DFT results

[r²SCAN+rVV10] K₂PbThS₄ in P2/m, monoclinic: hole mass (at 9° from the normal to the bc plane) = 0.40 m_e, hole mass (along b) = 1.1 m_e, hole mass (at 9° from c) = 2.5 m_e
[r²SCAN+U] Mn3Fe(PO4)4 in Cm: hole mass (along b) = 0.74 m_e, hole mass (along c) = 8.0 m_e, hole mass (along a) = 22 m_e
[r²SCAN+rVV10] Tl₂MgGeCl₆ in R3̄, rhombohedral: hole mass (in the ab plane) = 2.8 m_e, hole mass (along c) = 3.7 m_e
[r²SCAN+rVV10] Tl₂CeAcS₄ in P2/m, monoclinic: hole mass (along b) = 30 m_e
[DFT-r2SCAN] Np₂O₂S in P3̄m1, trigonal: hole mass (in the ab plane) = 7.0 m_e, hole mass (along c) = 12 m_e
[r²SCAN+rVV10] CsTlTe in C2/m, monoclinic: hole mass (along b) = 1.1 m_e, hole mass (at 7° from a) = 2.1 m_e, hole mass (at 7° from the normal to the ab plane) = 11 m_e
[r²SCAN+rVV10] C₁₆H₁₃N₃O₄S₂ in P1̄, triclinic: hole mass (along b) = 2.0 m_e
[DFT-r2SCAN] NaGd₃Ti₂Sb₂O₁₄ in C2/m, monoclinic: hole mass (along b) = 0.69 m_e, hole mass (at 22° from the normal to the ab plane) = 3.0 m_e, hole mass (at 2° from [10−1]) = 34 m_e
[r²SCAN+rVV10] In₂ZrS₃ in P2₁/m, monoclinic: hole mass (at 3° from c) = 0.17 m_e, hole mass (along b) = 1.1 m_e, hole mass (at 3° from the normal to the bc plane) = 1.2 m_e
[r²SCAN+rVV10] Na3LaPu2Te6 in C2/m: hole mass (at 3° from a) = 0.25 m_e, hole mass (along b) = 0.67 m_e, hole mass (at 3° from the normal to the ab plane) = 2.0 m_e
[DFT-r2SCAN] Bi₂SiO₅ in Pnma, orthorhombic: hole mass (along b) = 0.54 m_e, hole mass (along a) = 6.2 m_e
[DFT-r2SCAN] orthorhombic ε-Ga₂O₃: hole mass (along c) = 4.5 m_e, hole mass (along a) = 18 m_e, hole mass (along b) = 29 m_e
[DFT-r2SCAN] Li₃Zn₂SbO₆ in C2/m, monoclinic: hole mass (along b) = 2.0 m_e, hole mass (at 8° from [101]) = 2.4 m_e, hole mass (at 7° from [10−1]) = 4.1 m_e
[DFT-r2SCAN] Si in P21/m: hole mass (along b) = 0.34 m_e, hole mass (along a) = 0.55 m_e, hole mass (normal to the ab plane) = 3.2 m_e; vs expt.: Si (phase not stated): hole mass 0.16 m_e (smallest effective mass)
[r²SCAN+rVV10] KTlI2 in R-3m: hole mass (in the ab plane) = 1.9 m_e, hole mass (along c) = 0.77 m_e
[DFT-r2SCAN] PbGaF₅ in C2/c, monoclinic: hole mass (at 5° from [101]) = 3.0 m_e, hole mass (along b) = 5.4 m_e, hole mass (at 11° from [10−1]) = 5.6 m_e
[r²SCAN+rVV10] CsCd5Cl11 in C2/m: hole mass (along b) = 0.69 m_e, hole mass (along a) = 3.4 m_e
[r²SCAN+rVV10] BaSrVS₄ in P2₁/m, monoclinic: hole mass (along b) = 3.2 m_e, hole mass (along [10−1]) = 5.1 m_e, hole mass (at 15° from [101]) = 5.8 m_e
[r²SCAN+U+rVV10] CsNiRuBr₆ in P312, trigonal: hole mass (in the ab plane) = 8.6 m_e, hole mass (along c) = 32 m_e
[r²SCAN+rVV10] C₇H₃N₃O₄ in Pbcn, orthorhombic: hole mass (along b) = 0.58 m_e, hole mass (along c) = 1.0 m_e
[r²SCAN+rVV10] Rb₂U₂PuTe₆ in C2/m, monoclinic: hole mass (along b) = 2.0 m_e, hole mass (along a) = 3.5 m_e
[r²SCAN+rVV10] K₃BP₂ in C2/c, monoclinic: hole mass (at 12° from [10−1]) = 1.1 m_e, hole mass (along b) = 1.9 m_e, hole mass (at 13° from [101]) = 2.4 m_e
[DFT-r2SCAN] NaSnBrF₂ in P2₁/m, monoclinic: hole mass (at 9° from [10−1]) = 0.69 m_e, hole mass (along b) = 2.4 m_e, hole mass (at 20° from [101]) = 5.0 m_e
[r²SCAN+U] LiMn(PO₄)F in P1̄, triclinic: hole mass (at 18° from [111]) = 3.6 m_e, hole mass (at 3° from b) = 14 m_e